DFT results

At the r²SCAN level, YMg₂Zn₉ [R-3m] shows a unscreened plasma energy of free electrons of 4.82 eV, a least unscreened plasma energy over polarisations of 4.52 eV, a lowest plasmon of 12.37 eV, a plasmonic quality −ε1/ε2 at 633 nm of 0.20, a sunlight absorbed by an opaque piece of 32 % and a daylight through a 10 nm film of 12 %.